According to r²SCAN, TiNb<sub>2</sub>Mo (space group Fm-3m) has a maximum atomic magnetic moment μ<sub>max</sub> of 0.69 μB, a μ_0M_s of 0.00 T, a Fermi-level spin polarization magnitude of 0.00 % and a ferromagnetic stabilization energy relative to the lowest competing magnetic order of -13 meV per magnetic atom. At the r²SCAN level, Co<sub>4</sub>Ni<sub>3</sub> (space group R-3m) shows a maximum atomic magnetic moment μ<sub>max</sub> of 1.96 μB, a μ_0M_s of 1.46 T, a Fermi-level spin polarization magnitude of 69 % and a ferromagnetic stabilization energy relative to the lowest competing magnetic order of 46 meV per magnetic atom.